Calculated properties

LuGa3O6 (space group Cm) by GGA-PBE (remark: doubtful) => directional harmonic mean hole mass ⟨1/m_h*⟩⁻¹ 1.519 mₑ